Simulation summary

Within binary-encounter-Bethe (BEB) theory on Hartree-Fock orbitals with an ωB97M-V threshold, gaseous Ti(vinyl)(NMe2)3 (name: tris(dimethylamido)(vinyl)titanium) (remark: not checked against measurements) is found to have an electron-impact ionization rate coefficient (Maxwellian electrons, kT = 2 eV) of 1.1e-15 m³/s, an electron-impact ionization rate coefficient (Maxwellian electrons, kT = 3 eV) of 7.2e-15 m³/s, an electron-impact ionization rate coefficient (Maxwellian electrons, kT = 5 eV) of 4.3e-14 m³/s and an electron-impact ionization rate coefficient (Maxwellian electrons, kT = 10 eV) of 2.2e-13 m³/s. An O atom (bonded to 1 In and 2 Ga at 1.82 to 2.13 Å) (the 2nd highest in coupling of 3 such) in a-In-Ga-O (cation ratio In:Ga = 1:5) (defect-free, quenched sample 8) was studied in LAK on r²SCAN geometries (remark: such values missed their lab check; a learned potential made the glass), where its quadrupole coupling C_Q of ¹⁷O equals 4.47 MHz. N at the coincidence interface of Rh(111) with N-terminated WC-type TaN(0001) (one solute atom per 1.00 nm², matched at 16:13 surface cells, rotated by 13.9°, TaN strained by 1.5% and 1.5%) was studied in RPBE (remark: the same calculation in r2SCAN missed its lab check; an idealized interface, with no sites tried inside the TaN; the fracture surfaces are metastable), where its Rice-Wang change in the work of separation per solute atom (negative if embrittling) (solute on the Rh fracture surface) equals -1.46 eV. AlH₃I* dissociating to AlH₂I* + H* on Al/Cu-terminated θ-CuAl₂(101) was studied in harmonic transition-state theory on rev-vdW-DF2 (remark: this method missed its lab check on barriers; no saddle was found on the path), where its log10 of the forward rate constant in s⁻¹ (200 °C) equals 11.8, its log10 of the forward rate constant in s⁻¹ (300 °C) equals 12.1, its log10 of the forward rate constant in s⁻¹ (400 °C) equals 12.3 and its log10 of the backward rate constant in s⁻¹ (300 °C, per site at unit coverages) equals 10.2. Within hybrid DFT (HSE06), the aluminum–hydrogen complex (Al(Si)–Hᵢ) in hafnium silicate (I4₁/amd, No. 141) (charge +1, spin 1/2, about C1 symmetry, nucleus: O with 1 Si at 1.63 Å and 2 Hf at 2.12 to 2.33 Å, 2.67 Å from the atom with the most spin) is found to have a net p spin on the atom (in its PAW sphere) of 0.052 electrons. an O vacancy with added H near the interface of Al2O3 on GaN(0001) (2.7 Å into the amorphous Al2O3 from interface 1, the Ga face, (0001), of GaN against Al2O3) was studied in hybrid DFT (HSE06) (remark: one site in one model; includes a wider rearrangement of the stack; a lower structure may be missing; the passivant doesn't stay bonded at the defect; its depth differs with its charge; not checked against measurements), where its passivation reaction energy (negative if exothermic) exchanging atoms with H2 molecules (Fermi level at mid-gap of GaN) equals 0.46 eV. Zn on Ti's site in rutile TiO2 (P42/mnm) was studied in DD-RSH-CAM (remark: a further charge may be stable), where its highest stable charge equals 2 e and its lowest stable charge equals -2 e. Within PBEsol ΔSCF on r²SCAN+rVV10 geometries, a surface Co atom (bonded to 7 Si, and to Ti of the adsorbate; 0.5 Å below the adsorbate-free surface's top heavy atom) beside intact adsorbed TiBr4 on bare CoSi2(111), ending in a Si-Co-Si trilayer (coverage 0.91 per nm²) (remark: its lab check passed, but had no case like this; partly dissociated, with a bond stretched by over 18%; its calibration, in a metal, may not carry over; at best metastable, as a reacted form is lower) is found to have a core-level Co 2p3/2 binding energy (from the Fermi level, calibrated to one measured line) of 778.86 eV. Within r²SCAN with semicore states, an O atom (bonded to 3 In and 1 Zn at 2.12 to 2.28 Å) in amorphous In-Zn oxide (In:Zn = 1:2) (defect-free, quenched sample 6) (remark: such values missed their lab check; a learned potential made the glass) is found to have a quadrupole coupling C_Q of ¹⁷O of -2.77 MHz. Within RPBE//r²SCAN+rVV10, the etch step (*O)3SiF + H2O(g) → (*O)2SiF(OH) + *OH (H2O breaking the Si-O back bond; biaxially strained by -2%) on (101) surface of α-cristobalite SiO₂ with a single-silanol density of 4.9 nm⁻² (1.57 nm² cell) (remark: r2SCAN+rVV10 missed its lab check on barriers; a higher saddle may lie on the way) is found to have an activation barrier (from the adsorbed state) of 1.92 eV, a transition-state energy (relative to the separated reactants) of 1.56 eV and a reverse barrier of 1.17 eV. the reaction cyclo[C(CH3)CH(O)CHCHCH]* → cyclo[C(CH3)CH(O)CHCCH]* + H* on Ir(100) was studied in harmonic transition-state theory on rev-vdW-DF2 (remark: this method missed its lab check on barriers), where its log10 of the forward rate constant in s⁻¹ (200 °C) equals 5.9, its log10 of the forward rate constant in s⁻¹ (300 °C) equals 7.2, its log10 of the forward rate constant in s⁻¹ (400 °C) equals 8.2 and its log10 of the backward rate constant in s⁻¹ (300 °C, per site at unit coverages) equals 8.0. Within DD-PBE0 on HSE06 geometries, rhodium substituting for hafnium (RhHf) in monoclinic hafnium oxide (P2₁/c, No. 14) (charge 0, spin 1/2, about C1 symmetry, nucleus: O with 1 Rh at 1.91 Å and 2 Hf at 2.09 to 2.16 Å, 1.91 Å from the atom with the most spin) is found to have an isotropic ¹⁷O hyperfine coupling a of -7.12 MHz, an axial ¹⁷O hyperfine coupling b (A∥ = a + 2b) of -18.8 MHz, a quadrupole coupling eQVzz/h of ¹⁷O of -5.95 MHz and a net spin on the atom (in its Voronoi cell) of 0.101 electrons. Ga:CdSe in the wurtzite (P6₃mc) phase at [Ga] = 1.1×10²¹ cm⁻³ (6.25% of the Cd sites) (periodic array of neutral dopants, at the undoped r2SCAN+rVV10 lattice, no spin-orbit coupling) was studied in DFT (r2SCAN) (remark: not checked against measurements; the mass is rough, as the band is strongly mixed), where its band velocity relative to the undoped band's (corrected for the array's band folding, at the Fermi surface) equals 0.98. Within ωB97M-V/SMD//B3LYP-D4, the Si-H bond of SiF₃-H broken by aqueous HF₂⁻ in the presence of NH₄⁺ (3 further explicit waters, etchant at 1 mol/L, its parts already together, associative path) (remark: this method missed its lab check; rough, as its top isn't a saddle) is found to have a Gibbs energy barrier at 25 °C (largest rise from the reactants or any minimum reached first) of 31.7 kJ/mol and a log10 of the Eyring rate per bond in s⁻¹ (25 °C, 1 mol/L of preassociated etchant) of 7.2. Within r²SCAN with HSE06 band edges, an argon interstitial (Arᵢ) in cubic boron arsenide (F-43m, No. 216) (remark: the carriers may be the host's own; a lower state may be missing; not converged with the cell's size; unreliable, as a larger cell changes the relaxation energy greatly) is found to have a relaxation energy (electron capture at charge +1) of 0.26 eV and a mean phonon energy (electron capture at charge +1) of 43 meV. Within DFT (r2SCAN), the gallium–tantalum complex (GaHf–TaHf) in ordered Hf₀.₅Zr₀.₅O₂ (Pc, No. 7) (polar orthorhombic phase, Hf and Zr in alternate (001) planes, charge -2, atom: Ta with 7 O at 1.90 to 2.17 Å, part of the defect) is found to have a Bader charge of Ta (ground state) of 2.88 e. Within r²SCAN+rVV10, a Pbcn GeO₂ (001) slab model (α-PbO₂ prototype, 6 cation layers, no substrate) (indexed on a 4.3 × 5.3 × 4.8 Å cell, 2×1 cell, with 2 HF taken up on each face per 46 Å² cell) (remark: not checked against measurements) is found to have a mean bond length of OH bound to 2 cations (at the surface) of 1.93 Å and a mean Bader charge of OH bound to 2 cations (at the surface) of -0.58 e. The reaction B-O + H2S → B-SH + H-O of one molecule with one B-O bond in borophosphosilicate glass (Si₂₈B₆P₄O₇₅, B:P:Si = 3:2:14) (at the bond with the lowest transition state found) was studied in rev-vdW-DF2 on r²SCAN+rVV10 geometries (remark: barely checked against measurements; the glass is a bond-switching model; probably about 0.2 eV too low, to judge by coupled cluster on molecules; the attacked bond doesn't fully break; a higher saddle may lie on the way), where its activation barrier (from the molecule's lowest state beside the bond) equals 1.45 eV. atomic I adsorbed on Si-terminated NiSi2(111) precovered with 1.7 PF3 per nm² (1.15 nm² cell) was studied in RPBE//rev-vdW-DF2 (remark: the same calculation in rev-vdW-DF2 missed its lab check on clean surfaces; an adsorbed state may be short-lived), where its adsorption energy (negative if bound) equals -2.18 eV and its change in adsorption energy from the clean surface (positive if weaker) equals -0.11 eV. Within DFT (r2SCAN), diplatinum silicide (I4/mmm, No. 139) (in tension along [001], other stresses relaxed) is found to have a transverse strain (perpendicular to the load and to [100], at 15% tensile strain) of -3.6 %. An O atom (bonded to 4 Zn; 2.93 Å from the defect) at an O vacancy holding one H (charge +1; as H on metal; the missing O was bonded to 2 In and 2 Zn; nearest metals Zn at 1.9 Å, In at 2.2 Å, In at 2.4 Å, Zn at 2.7 Å and Zn at 3.6 Å) in amorphous In-Zn oxide (In:Zn = 1:5) was studied in LAK on r²SCAN geometries (remark: such values missed their lab check; a learned potential made the glass), where its quadrupole coupling C_Q of ¹⁷O equals 1.68 MHz. Within HISS, an O dangling bond (backed by one Si) with added F near the interface of SiO2 on the polar faces of 4H-SiC (3.3 Å into the amorphous SiO2 from interface 1, the Si face, (0001), of 4H-SiC against SiO2) (remark: one site in one model; the site was built around H, so may be tight; a lower structure may be missing; the passivant doesn't stay bonded at the defect; the defect moves or rebonds away from this site; its depth differs with its charge; not checked against measurements) is found to have a passivation reaction energy (negative if exothermic) exchanging atoms with F2 molecules (Fermi level at mid-gap of 4H-SiC) of -4.06 eV and a passivation reaction energy (negative if exothermic) from HF, releasing 1/2 H2 (Fermi level at mid-gap of 4H-SiC) of -1.02 eV. Within r²SCAN on r²SCAN+rVV10 geometries, a surface O atom (bonded to Zn, and to Cl of the adsorbate; 0.7 Å above the adsorbate-free surface's top heavy atom) beside reacted ClF3 (split into ClF2 (on O and Zn) and F (on Zn)) on hydroxylated wurtzite ZnO(0001), with 5.6 bridging OH per nm² (coverage 0.92 per nm²) (remark: the slab has an unscreened polarization field; other products may be lower; less sure, as electrons probably drifted into a level that the hole pulls down) is found to have a Bader charge of O (with the core hole, counting its charge) of -0.52 e. Within rev-vdW-DF2, SiH₂I adsorbed at 5.7 CO nm⁻² precoverage on the Ni-terminated δ-Ni₂Si(100) surface (axes b<a<c) (1.05 nm² cell) (remark: this method missed its lab check on clean surfaces; the layer rearranges into a higher form than its reference, and a lower one may exist; a pose with a barely broken bond is lower; an adsorbed state may be short-lived) is found to have a change in adsorption energy from the clean surface (positive if weaker) of 0.73 eV. Within LAK on r²SCAN geometries, an O atom (bonded to 4 Zn; 3.44 Å from the defect) at an O vacancy holding two H (charge +2; as one H on metal and a hydroxyl; the missing O was bonded to 4 Zn; nearest metals Zn at 1.9 Å, Zn at 2.0 Å, Zn at 2.4 Å, Zn at 2.7 Å and Zn at 3.5 Å) in amorphous Ga-Zn oxide (Ga:Zn = 1:5) (remark: such values missed their lab check; a learned potential made the glass) is found to have a quadrupole coupling C_Q of ¹⁷O of -2.43 MHz. Cadmium substituting for tantalum (CdTa) in ditantalum nitride (P-31m, No. 162) (rich limits set by the pure elements or spontaneous vacancies, ignoring other compounds) was studied in RPBE on r²SCAN geometries (remark: not checked against measurements), where its solution energy (Ta-rich, Cd from bulk Cd) equals 3.26 eV and its solution energy (N-rich, Cd from bulk Cd) equals 2.08 eV. The 108 O atoms in amorphous Ga2O3 (defect-free, quenched sample 5) was studied in LAK on r²SCAN geometries (remark: such values missed their lab check; a learned potential made the glass), where its mean size of the quadrupole coupling C_Q of ¹⁷O (over all) equals 4.87 MHz, its mean size of the quadrupole coupling C_Q of ¹⁷O (over the 6 bonded to 2 metals) equals 5.09 MHz, its mean size of the quadrupole coupling C_Q of ¹⁷O (over the 94 bonded to 3 metals) equals 5.05 MHz and its mean size of the quadrupole coupling C_Q of ¹⁷O (over the 8 bonded to 4 metals) equals 2.54 MHz. Br trapped at a vacancy of Au in AuAl2 (Fm-3m) (Br next to 8 Al, including the vacancy's formation, Br taken from HBr with release of H2, removed Au referred to the pure element) was studied in PBEsol on rescaled r²SCAN geometries (remark: not checked against measurements), where its solution energy (without zero-point energy) equals 3.28 eV and its solution energy (with zero-point energy from r2SCAN) equals 3.26 eV. Au on In's site in bixbyite In2O3 (Ia-3) (on the In site with 6 O neighbours at a mean 2.19 Å, net spin 1 μB at charge +1 and 0 μB at charge 0, in a metastable form at charge +1) was studied in hybrid DFT (HSE06) (remark: one charge is never the lowest (negative U)), where its mass-weighted displacement ΔQ between the charge states (+1/0) equals 2.77 amu^½ Å and its largest displacement of an atom between the charge states (+1/0) equals 0.27 Å. Within r²SCAN+rVV10, a Si atom (in ClHSi; bonded to H and Cl, and to 2 O of the surface) of the adsorbed product of the step O-H* + O-SiHCl2* → (O)2SiHCl* + HCl (earlier: SiHCl3 binds at O-H and loses Cl as HCl) on hydroxylated α-Al2O3(0001), with 15.3 bridging OH per nm² (coverage 0.73 per nm²) (remark: the product may have lower forms) is found to have a height above the adsorbate-free surface's top heavy atom of 0.9 Å. Within transition-state theory on r²SCAN+rVV10, the etch step (*N)SiF3 + H2O(g) → *NH + SiF3(OH)(g) (H2O breaking the last Si-N back bond; once the site has reacted with 2 HF) on NH₂/NH-terminated a-Si₃N₄ (4.3 NH₂ nm⁻², 4.3 NH nm⁻²) (at the Si that starts bonded to F at 1.58, F at 1.58, F at 1.58 and N at 1.67 Å, whose 1.67 Å bond breaks, 1.16 nm² cell) (remark: this method missed its lab check on barriers; a lower path may exist; its edge-sharing tetrahedra may be unusually reactive; one patch of a glass that a learned potential made; one site of one small amorphous model; the surface is metastable, as it has a lower form) is found to have a log10 of the rate of crossing the barrier in s⁻¹ (from the gas at 1 Torr, per free site, 25 °C) of -11.8, a log10 of the rate of crossing the barrier in s⁻¹ (from the gas at 1 Torr, per free site, 250 °C) of -6.0, a log10 of the rate of crossing the barrier in s⁻¹ (from the gas at 1 Torr, per free site, 600 °C) of -2.8, a log10 of the rate constant of crossing the barrier in s⁻¹ (from the adsorbed state, 25 °C) of -9.5, a log10 of the rate constant of crossing the barrier in s⁻¹ (from the adsorbed state, 250 °C) of -0.5 and a log10 of the rate constant of crossing the barrier in s⁻¹ (from the adsorbed state, 600 °C) of 4.3. Iridium substituting for tantalum (IrTa) in Aurivillius-phase strontium bismuth tantalate (Cmc2₁, No. 36) was studied in DFT (r2SCAN), where its Bader charge of the Ir atom (defect charge -2) equals 1.59 e.